| crystal | space group | method | remark | ΔH_mix relative to NbMnRuGa (F-43m) and NbMnRuAl (F-43m) [meV atom⁻¹] |
|---|---|---|---|---|
| Nb2Mn2Ru2AlGa | P-4m2 | r²SCAN | doubtful: it includes the strain energy of another functional's geometry | -2.062 |